Simulation summary

With DFT-r2SCAN, we obtain for LuNiAl2 [Cmcm] a calculated density of 7.121 g cm⁻³, an average nearest-neighbor distance ⟨d_NN⟩ of 2.513 Å, a lattice parameter along the a axis of 4.008 Å, a unit-cell parameter b of 9.876 Å, a c-axis lattice parameter of 6.779 Å and an average distance from the Al site to its 12 nearest neighbors of 2.871 Å.

With DFT-PBEsol, we obtain for Rb3CoH6 [Fm-3m] a calculated density of 3.577 g cm⁻³, an average nearest-neighbor distance ⟨d_NN⟩ of 1.957 Å, a lattice parameter along the a axis of 8.419 Å and an average distance from the Co site to its 6 nearest neighbors of 1.551 Å.

Calculations on Ti3S4Te2 [P3m1] with r2SCAN+D3(BJ) yield a calculated density of 4.485 g cm⁻³, an average nearest-neighbor distance ⟨d_NN⟩ of 2.492 Å, a lattice parameter along the a axis of 3.513 Å, a c-axis lattice parameter of 18.26 Å and a first-shell ⟨d⟩ at the Ti site of 2.416 Å.

With DFT-r2SCAN, we obtain for Ni2Pd5 [C2/m] a calculated density of 11.07 g cm⁻³, an average nearest-neighbor distance ⟨d_NN⟩ of 2.624 Å, a lattice parameter along the a axis of 8.438 Å, a unit-cell parameter b of 3.847 Å, a c-axis lattice parameter of 6.083 Å and a β (conventional cell) of 99.27 degrees.

With DFT-PBEsol, we obtain for Fe2Rh3Pt2Ni [Amm2] a calculated density of 13.87 g cm⁻³, an average nearest-neighbor distance ⟨d_NN⟩ of 2.556 Å, a lattice parameter along the a axis of 2.669 Å, a unit-cell parameter b of 5.328 Å, a c-axis lattice parameter of 14.64 Å and an average distance from the Rh site to its 13 nearest neighbors of 2.707 Å.

Calculations on CsBH2F2 [P-4m2] (Pmm2 order with 0% unlike pairs) with DFT-HSE06 yield a calculated density of 2.746 g cm⁻³, an average nearest-neighbor distance ⟨d_NN⟩ of 1.630 Å, a lattice parameter along the a axis of 5.402 Å and a c-axis lattice parameter of 7.614 Å.

With DFT-r2SCAN, we obtain for IrCuZn6 [Pmm2] a calculated density of 10.00 g cm⁻³, an average nearest-neighbor distance ⟨d_NN⟩ of 2.603 Å, a lattice parameter along the a axis of 4.265 Å, a unit-cell parameter b of 5.301 Å, a c-axis lattice parameter of 4.758 Å and an average distance from the Cu site to its 12 nearest neighbors of 2.658 Å.

Calculations on Fr3RbK2Bi2 [P3m1] with DFT-r2SCAN yield a calculated density of 4.781 g cm⁻³, an average nearest-neighbor distance ⟨d_NN⟩ of 3.871 Å, a lattice parameter along the a axis of 6.368 Å, a c-axis lattice parameter of 12.37 Å and an average distance from the Fr site to its 11 nearest neighbors of 4.209 Å.

With DFT-r2SCAN, we obtain for V4Re [I4/m] a calculated density of 9.608 g cm⁻³, an average nearest-neighbor distance ⟨d_NN⟩ of 2.589 Å, a lattice parameter along the a axis of 6.726 Å, a c-axis lattice parameter of 2.980 Å and an average distance from the V site to its 14 nearest neighbors of 2.769 Å.

Calculations on C15 EuRh2 (-1.2% biaxial strain in the (001) plane) with DFT-PBEsol yield a calculated density of 11.35 g cm⁻³, an average nearest-neighbor distance ⟨d_NN⟩ of 2.776 Å, a minimum first-shell coordination distance d_min of Eu of 3.082 Å, a longest Eu–X distance (X = first-shell neighbor) of 3.240 Å and a lattice strain Δd/d_0 of the (001) planes of 1.422 %.

With DFT-r2SCAN, we obtain for Pd3Ga2 [P-3m1] a calculated density of 9.631 g cm⁻³, an average nearest-neighbor distance ⟨d_NN⟩ of 2.530 Å, a lattice parameter along the a axis of 4.196 Å, a c-axis lattice parameter of 5.188 Å and a first-shell ⟨d⟩ at the Pd site of 2.740 Å.

Calculations on Si3Sn [Fm-3m] with DFT-r2SCAN yield a calculated density of 4.702 g cm⁻³, an average nearest-neighbor distance ⟨d_NN⟩ of 2.855 Å, a lattice parameter along the a axis of 6.594 Å and an average distance from the Si site to its 8 nearest neighbors of 2.855 Å.